Simulation summary

Calculations on MoBr$_2$* + H* → MoBr* + HBr* on Si-terminated Mo$_3$Si(110) with harmonic transition-state theory on RPBE//rev-vdW-DF2 yield a log10 of the forward rate constant in s⁻¹ (200 °C, per site at unit coverages) of 3.0, a log10 of the forward rate constant in s⁻¹ (300 °C, per site at unit coverages) of 4.9, a log10 of the forward rate constant in s⁻¹ (400 °C, per site at unit coverages) of 6.2 and a log10 of the backward rate constant in s⁻¹ (300 °C, per site at unit coverages) of 11.7.